GaN (gallium nitride), (Sn_Ga + H_i) complex, N↑ − N↓ equivalent to 0 μB at q = +2 and 1 μB at q = +1, higher-lying local minimum at q = +2 | DD-r²SCAN + one-dimensional multiphonon theory with HSE06 coupling (remark: one charge is never the lowest (negative U); the pair isn't bound at some charges; one vibration describes it poorly; from an extrapolated curve; other routes probably dominate; such values missed their lab check badly, and real capture can be far faster) | electron capture cross section by direct multiphonon emission at 300 K for the defect in charge state +2 1.2e-13 cm²
monoclinic HfO2 (P21/c), Sc on Hf's site next to interstitial Cu, net spin 0 μB at charge 0 and 1 μB at charge -1, in a metastable form at charge 0 | HSE06 + one-dimensional multiphonon theory (remark: one charge is never the lowest (negative U); from an extrapolated curve; such values missed their lab check badly, and real capture can be far faster) | electron capture cross section by direct multiphonon emission at 300 K for the defect in charge state 0 6.7e-15 cm² | electron capture cross section by direct multiphonon emission at 150 K for the defect in charge state 0 5.2e-15 cm² | electron capture cross section by direct multiphonon emission at 450 K for the defect in charge state 0 7.7e-15 cm² | direct multiphonon electron capture coefficient at 300 K for the defect in charge state 0 6.2e-08 cm³/s | thermal activation energy of σ_n near 300 K, electron capture at q = 0 0.01 eV
HfZrO4 (Pc), Sb on Hf's site, net spin 0 μB at charge +1 and 1 μB at charge 0 | r²SCAN + one-dimensional multiphonon theory with HSE06 coupling (remark: one charge is never the lowest (negative U); the host also self-traps holes; such values missed their lab check badly, and real capture can be far faster) | hole trapping cross-section at 300 K, direct multiphonon mechanism, trap charge 0 before capture 5.5e-22 cm²
4H-SiC (P63mc), Sc on Si's site next to a vacancy of C, on the hexagonal site of C and the quasi-cubic site of Si, net spin 0 μB at charge -1 and 1 μB at charge -2 | DD-r²SCAN + one-dimensional multiphonon theory with HSE06 coupling (remark: the spin is unsure; a lower electronic state was found; such values missed their lab check badly, and real capture can be far faster) | electron capture cross section by direct multiphonon emission at 300 K for the defect in charge state -1 2.9e-18 cm²